* AgCu5Sb2 (Amm2), +2% biaxial strain in the (001) plane: GGA-PBE largest Sb–ligand distance in the first coordination shell 3.187 Å, out-of-plane strain normal to (001) -3.642 %
* lithium silver antimonide (Li2AgSb) (No. 63), ε_biax = +0.8% in the (001) plane: GGA-PBE largest Sb–ligand distance in the first coordination shell 3.132 Å, out-of-plane strain normal to (001) -0.388 %